Compound	Space group	System	Functional	Remark	Result	experiment
ErMn2O5	Pbam, no. 55	at 300 kelvin	r2SCAN+U	-	cubic forces at classical thermal displacements percent of harmonic 13; four phonon percent of heat carrying phonons scattering 4; tunnelling percent of conductivity 5	-
MgCdTe2	Pm	at 300 K	r2SCAN+rVV10	-	median speed (heat carriers along the best direction) 1.1 km/s; median lifetime (heat carriers along the best direction) 31 ps	-
α-TeO2	P41212	at 300 K	r2SCAN meta-GGA	-	lattice thermal conductivity 3.3 W/(m K); isotopically pure lattice thermal conductivity 3.3 W/(m K); lattice thermal conductivity in 100 nm grains 2.6 W/(m K); lattice thermal diffusivity 1.5 mm²/s; isochoric heat capacity 2.20 MJ/(m³ K); heat capacity weighted anharmonic linewidth percent of frequency 3.1	thermal conductivity 3 W/(m K) (paratellurite, single crystal)
MgZrBi	P4/nmm	-	PBEsol + spin-orbit coupling	-	plasma energy 2.8 eV; root mean square Fermi speed 0.54 ×10⁶ m/s; coupling weighted logarithmic mean phonon energy 15 meV; coupling weighted root mean square phonon energy 18 meV; lambda times mean square phonon energy 31 meV²; phonon energy below which half of lambda lies 18 meV	-
Cd$_{2}$CaP$_{2}$	#164	holes	r2SCAN + spin-orbit coupling	-	Seebeck coefficient at 300 K (doping 1e+18 per cm³) 498 μV/K; Seebeck coefficient at 300 K (doping 1e+19 per cm³) 308 μV/K; Seebeck coefficient at 300 K (doping 1e+20 per cm³) 150 μV/K; Seebeck coefficient at 300 K (doping 1e+21 per cm³) 37 μV/K	-
safflorite (CoAs$_{2}$)	#58	-	r2SCAN + spin-orbit coupling	The undoped crystal's own electrons and holes change the coefficient by 10 μV/K or more up to 10²¹ per cm³ at 300 K, up to 10²¹ at 600 K and up to 10²¹ at 900 K, and the second set's often at heavier doping and lower temperature too. Those values, of which some even have their sign reversed, hang on the overlap, and on giving electrons and holes the same relaxation time. r2SCAN can close a real gap. HSE06 gives these bands no gap	undoped conductivity over relaxation time (300 K) 200 ×10¹⁸ per Ω m s; undoped conductivity over relaxation time (600 K) 200 ×10¹⁸ per Ω m s; undoped conductivity over relaxation time (900 K) 200 ×10¹⁸ per Ω m s	-
BiMgIrO6	P-31c	-	r2SCAN meta-GGA	-	vibrational free energy (50 K) 66 meV/atom; vibrational free energy (100 K) 64 meV/atom; vibrational free energy (200 K) 55 meV/atom; vibrational free energy (298 K) 39 meV/atom; vibrational free energy (600 K) -47 meV/atom; vibrational free energy (1000 K) -217 meV/atom	-
InBi$_{3}$Se$_{6}$	#36	-	HSE06 hybrid DFT	-	electronic permittivity 14.0; refractive index 3.74; birefringence 0.247; reflectance below the gap 0.334; electronic polarisability 55.3 Å³ per formula unit	-